Calculated properties

When Heusler Ni₂TiAl is calculated with r2SCANh, the V/N is 12.4 Å3/atom.

When TlBiTe2 (R-3m) is calculated with optB86b-vdW, the V/N is 34.9 Å3/atom.